{"compound": "CsCuHg₂Se₃", "space_group": "Ama2, No. 40", "method": "r2SCAN+rVV10", "relative mass taken up as O₂ in the first step [%]": 0.8}
{"compound": "NaBaAs", "space_group": "P4/nmm, No. 129", "method": "r2SCAN+rVV10", "relative mass taken up as O₂ in the first step [%]": 2.3}
{"compound": "CsCu₃Se₂", "space_group": "C2/m, No. 12", "method": "r2SCAN", "relative mass taken up as O₂ in the first step [%]": 6.0}
{"compound": "HgZnS2", "space_group": "I-42d", "method": "r2SCAN", "relative mass taken up as O₂ in the first step [%]": 19.4}
{"compound": "Li₃BO₃", "space_group": "P6₃/m, No. 176", "method": "r2SCAN", "relative mass taken up as O₂ in the first step [%]": 0.0, "relative mass taken up as CO₂ in the first step [%]": 55.3}
{"compound": "DyPtSi", "space_group": "Pnma, No. 62", "method": "r2SCAN", "relative mass taken up as O₂ in the first step [%]": 3.1}
{"compound": "Tl₃PS₄", "space_group": "R3m, No. 160", "method": "r2SCAN", "relative mass taken up as O₂ in the first step [%]": 6.2}
{"compound": "CuIrTe₂", "space_group": "P3m1, No. 156", "method": "r2SCAN+D4", "relative mass taken up as O₂ in the first step [%]": 3.1}
{"compound": "Cs2Hg3Te4", "space_group": "Pnma", "method": "r2SCAN+rVV10", "relative mass taken up as O₂ in the first step [%]": 1.7}